{"compound": "HgAsP", "space_group": "Pmma, #51", "system": "m/n superlattice, m = 1, n = 1", "method": "PBEsol", "mean As–neighbor distance (3 nearest neighbors) [Å]": 2.432}